Simulation summary

fluorinated wurtzite ZnO(0001), with 5.6 bridging F per nm², after replacing 0.9 O per nm² by 2 F each, 1.08 nm² cell by r2SCAN+rVV10 (remark: a rebuilt layer, which a real surface needn't reach; from a provisional projection; the polar slab has an unscreened field) => mean ICOHP of the intact back bonds to F, O before the modification (surface Zn bonded to 1 F of the added atoms) -1.73 eV, mean ICOHP of the intact back bonds to F, O after the modification (surface Zn bonded to 1 F of the added atoms) -1.71 eV